Task: estimate the transition-state theory on optB88-vdW//r2SCAN+rVV10 (no better than guessing on published processes) result for the initial uptake of tricarbonyl(trimethylenemethane)ruthenium after the inhibitor butylphosphonic acid (100 Pa; a full layer wherever it stays) on bare Ru(0001) versus AlN(0001), with NH2 on three in four of the top Al atoms and NH3 on the rest (precursor at 10 Pa) (remark: r2SCAN+rVV10 missed its lab check on sticking probabilities; first steps on ideal surfaces, not a film's selectivity; this approach missed its lab check on selectivity; uptake on AlN may be too low; uptake on Ru(0001) is rough).
Answer: log10 of the uptake rate ratio of Ru(0001) to AlN at 150 °C -47.6 and log10 of the uptake rate ratio of Ru(0001) to AlN at 250 °C -38.8